DFT results

## ordered Al1.5Ga0.5O3 (space group R-3)
DFT-PBE results
enthalpy of formation: -2.68 eV per atom

## Cd3Zn3C2Se2 (space group Cmm2)
PET-MAD-S 1.6 (machine-learned potential) results
enthalpy of formation: 0.25 eV per atom

## SnBiSbSe4 (space group R3m)
revTPSS results
remark: doubtful: it includes the strain energy of another functional's geometry
enthalpy of formation: -0.14 eV per atom

## RuMn3Te8 (space group R-3)
optB88-vdW results
remark: doubtful: it includes the strain energy of another functional's geometry
enthalpy of formation: -0.11 eV per atom

## Pb2BiNbO6 (space group P4/mmm)
DFT-PBEsol results
remark: doubtful: it includes the strain energy of another functional's geometry
enthalpy of formation: -1.50 eV per atom

## HfWO5 (space group Cm)
DFT-PBEsol results
enthalpy of formation: -2.70 eV per atom

## BaMg4Si3 (space group P4/mmm)
DFT (LDA) results
remark: doubtful: it includes the strain energy of another functional's geometry
enthalpy of formation: -0.33 eV per atom

## In3As2Sb (space group P3m1)
DFT (LDA) results
remark: doubtful: it includes the strain energy of another functional's geometry
enthalpy of formation: -0.14 eV per atom

## TiTaSi2 (space group P-6m2)
MACE-MPA-0 (machine-learned potential) results
enthalpy of formation: -0.34 eV per atom

## ordered InTe0.5S0.5 (space group P4/mbm)
DFT-PBEsol results
enthalpy of formation: -0.34 eV per atom

## Ti2ZrN3 (space group P2/m)
DFT-PBE results
remark: doubtful: it includes the strain energy of another functional's geometry
enthalpy of formation: -1.67 eV per atom

## SnCdO2 (space group Cm)
DFT (LDA) results
remark: doubtful: it includes the strain energy of another functional's geometry
enthalpy of formation: -1.31 eV per atom

## CaMgNH (space group I4_1md)
PBE+D3(BJ) results
enthalpy of formation: -0.72 eV per atom

## GaHF2 (space group P4/mmm)
DFT (LDA) results
enthalpy of formation: -1.84 eV per atom

## AgAlTi2O6 (space group P4/mmm)
SevenNet-0 (machine-learned potential) results
enthalpy of formation: -2.01 eV per atom

## B4N3As (space group Imm2)
PBE+D3 results
remark: doubtful: it includes the strain energy of another functional's geometry
enthalpy of formation: -0.22 eV per atom

## PdCuSn8 (space group C222)
MACE-MPA-0 (machine-learned potential) results
enthalpy of formation: -0.11 eV per atom

## Sc3InN4 (space group C2/c)
DFT-PBE results
remark: doubtful: it includes the strain energy of another functional's geometry
enthalpy of formation: -1.55 eV per atom

## ZnHgI4 (space group P-4m2)
vdW-DF2 results
enthalpy of formation: -0.83 eV per atom

## YSc2N3 (space group Immm)
DFT-PBEsol results
enthalpy of formation: -1.97 eV per atom

## η-MgZn2 (space group P6_3/mmc)
DFT-PBEsol results
enthalpy of formation: -0.14 eV per atom
experiment: formation enthalpy = -32.7 kJ/mol (MgZn2 type (C14), 298 K)

## HgPSe2 (space group R-3m)
DFT-PBE results
enthalpy of formation: 0.10 eV per atom

## AuScSSe (space group R3m)
SevenNet-l3i5 (machine-learned potential) results
remark: doubtful: it relaxed to a cell whose proportions differ from the given one's by over 8%
enthalpy of formation: -0.93 eV per atom

## YSi2NbO8 (space group I-4m2)
DFT-PBEsol results
remark: doubtful: it includes the strain energy of another functional's geometry
enthalpy of formation: -3.01 eV per atom